DFT results

amorphous In-Zn oxide (In:Zn = 1:5), In atom (with a share of the trapped electrons; neighbours O at 2.13, 2.17 and 2.35 Å; nearest metal Zn at 2.64 Å; 2.64 Å from the defect) at interstitial H (charge -1; as a hydroxyl; nearest metals Zn at 2.2 Å, Zn at 2.3 Å, Zn at 2.4 Å, Zn at 2.4 Å and Zn at 2.5 Å)
functional: r2SCAN ΔSCF
remark: not checked against measurements; a learned potential made the glass; metals trap two of the electrons, and in HSE06 such forms are almost never as stable as charge +1; includes a lasting rearrangement of the glass; without the cell's charged background, about 0.2 eV higher per unit of positive charge
In 3d chemical shift in binding energy, referenced to the average of all In sites in the defect-free film: 0.05 eV

monoclinic hafnium oxide, defect pair of fluorine on the oxygen site and indium on the hafnium site (FO–InHf), charge -1, spin 1/2, on the O site with 3 Hf at a mean 2.08 Å, about C1 symmetry, nucleus: O with 3 Hf at 2.10 to 2.16 Å and 1 In at 2.33 Å, 2.33 Å from the atom with the most spin
functional: HSE
remark: this charge is never the stable one
¹⁷O HFC principal value Aii (lowest in magnitude): -111 MHz
intermediate-magnitude principal value of the ¹⁷O hyperfine tensor: -112 MHz
largest-magnitude principal value of the ¹⁷O hyperfine tensor: -131 MHz
core-polarisation term of the isotropic ¹⁷O HFCC: 3.14 MHz